DFT results

EAM (force field) run on Co2AgCu2 [R-3m, rhombohedral] finished: c44 = 28.82 GPa, ν_H = 0.371, longitudinal wave speed c_L in a polycrystal = 4.425 km/s, v_t (polycrystal) = 2.005 km/s, θ_D^el = 286.9 K
SevenNet-0 (machine-learned potential) run on SrCaNb2O6 [P4/mmm, tetragonal] finished: c44 = 38.83 GPa, ν_H = 0.344, longitudinal wave speed c_L in a polycrystal = 7.200 km/s, v_t (polycrystal) = 3.515 km/s, θ_D^el = 494.1 K